Compound; System; Method; Surface energy relative to the bulk and H2 molecules [J/m²]
2H-Ge (11-20) surface; d_slab = 12.2 Å, hydrogen termination; PET-OMAD-S (machine-learned potential); 0.329